Simulation summary

| formula | system | functional | remark | result |
|---|---|---|---|---|
| reaction Ru(Me-amd)2(CO)2* → Ru(Me-amd)2(CO)* + CO* on Al-terminated RuAl(100) | Me-amd: N,N'-dimethylacetamidinate | optB88-vdW//rev-vdW-DF2 | the same calculation in rev-vdW-DF2 missed its lab check; DFT didn't follow the whole path | transition-state energy relative to the adsorbed reactant 0.99 eV; E_a,app (from the gas-phase reactant) -1.44 eV |
| reaction 2 Ru(dmbd)(CO)3(g) + 3 SiHCl3(g) → Ru2Si3(s) + 6 C2H2(g) + 6 CO(g) + H2(g) + 9 HCl(g) | dmbd: 2,3-dimethylbutadiene | ωB97M(2) with measured sublimation enthalpies and rev-vdW-DF2's formation energy of the solid | the same calculation in ωB97M-V missed its lab check | ΔH_r at 298 K 21.92 eV |
| CHNH* → CNH* + H* on Si-terminated HfSi(210) (b < c < a) | - | r2SCAN+rVV10//rev-vdW-DF2 | the same calculation in rev-vdW-DF2 missed its lab check | transition-state energy relative to the adsorbed reactant 0.91 eV |
| a single Ru adatom on Mo(110) with Ag in a quarter of its top layer | - | transition-state theory on PBEsol with r2SCAN+rVV10's prefactor | not checked against measurements; the adatom is metastable, as it's lower once it enters or rearranges the surface; the added element's arrangement is assumed | adatom hop rate per path along the easy diffusion direction at 25 °C 3e-18 s⁻¹; adatom hop rate per path along the easy diffusion direction at 100 °C 3.3e-12 s⁻¹; adatom hop rate per path along the easy diffusion direction at 250 °C 2.5e-05 s⁻¹; adatom hop rate per path along the easy diffusion direction at 400 °C 0.17 s⁻¹ |
| bare AlN(10-10) | etch step COF2(g) → COF (on 1 Al and 1 N) + F (on 1 Al) (COF2 breaking its C-F bond), 0.93 nm² cell | r2SCAN+rVV10 | not checked against measurements; no saddle was found | kinetic barrier from the starting point of the reaction pathway 0.00 eV |
| gaseous TaOBr2 | name: dibromooxotantalum | ωB97X-D3(BJ) | - | Hirshfeld charge of the tantalum atom 0.62 e; Hirshfeld charge of the oxygen atom -0.37 e; per-atom Br Hirshfeld charge -0.13 e; net Hirshfeld spin population at the Ta site 0.98; net Hirshfeld spin population at the O site -0.01; Hirshfeld spin density on each bromine atom 0.01 |
| decomposition of chemisorbed or physisorbed CH3C(O)CHC(CH2)O to surface-bound CH3C(O)CHCCH2 and O on Al/Ir-terminated IrAl(110) | - | harmonic transition-state theory on r2SCAN+rVV10//rev-vdW-DF2 | the same calculation in rev-vdW-DF2 missed its lab check on barriers | lg(k_fwd/s⁻¹) at 200 °C 2.4; lg(k_fwd/s⁻¹) at 300 °C 4.3; lg(k_fwd/s⁻¹) at 400 °C 5.6; log10(k_rev/s⁻¹) at 300 °C, per site at unit coverages 3.9 |
| reaction W(CO)4(NH3)(g) → W(CO)3(NH3)(g) + CO(g) | - | ωB97M-V//ωB97X-D3(BJ) | not checked against measurements | dissociation energy at 0 K 1.72 eV |